DFT results

We ran r2SCAN on Hf2Ta2O9 (P2_1/c) and found that its mean atomic volume is 10.3 Å³/atom. When Ag3NiCl8 (P-3) is calculated with r2SCAN+U, the mean atomic volume is 24.2 Å³/atom. We ran r2SCAN on GdZnIn (P6_3mc) and found that its mean atomic volume is 23.1 Å³/atom. We ran r2SCAN+rVV10 on SrB2O4 (C2/c) and found that its shear elastic modulus is 38.3 GPa and its elastic modulus is 98.8 GPa.